* cubic Na₃HTe (Pm-3m): r²SCAN crystal density 3.12 g/cc, signed distance to the hull of all other phases (positive above) -8 meV per atom, energy of cohesion 2.37 eV per atom
* LiMgTi4Pd4 (P4/mmm): r²SCAN crystal density 7.03 g/cc, energy of cohesion 4.39 eV per atom, total DOS at the Fermi energy 0.488 per eV per atom
* hexagonal CdSrGe (P6₃/mmc): r²SCAN crystal density 5.55 g/cc, signed distance to the hull of all other phases (positive above) -62 meV per atom, energy of cohesion 2.82 eV per atom, total DOS at the Fermi energy 0.04 per eV per atom
* cubic Hf₃MnCN₃ (Pm-3m): r²SCAN crystal density 11.55 g/cc, signed distance to the hull of all other phases (positive above) 9 meV per atom, energy of cohesion 6.99 eV per atom, total DOS at the Fermi energy 0.22 per eV per atom
* orthorhombic LiC₂N₃ (Cmc2₁): r²SCAN crystal density 3.28 g/cc, signed distance to the hull of all other phases (positive above) 460 meV per atom, energy of cohesion 5.06 eV per atom
* monoclinic FeO₂ (C2/m): r2SCAN+U crystal density 4.21 g/cc
* UNI (P4/nmm): GGA-PBE crystal density 7.92 g/cc, signed distance to the hull of all other phases (positive above) -162 meV per atom, energy of cohesion 5.59 eV per atom, total DOS at the Fermi energy 1.15 per eV per atom
* cubic Hf (Pm-3n): GGA-PBE crystal density 13.15 g/cc, energy of cohesion 6.17 eV per atom, total DOS at the Fermi energy 2.58 per eV per atom; vs measured: Hf (P63/mmc): density 13.28 g/cm³ (298 K, from structural data), cohesive energy 619.4 kJ/mol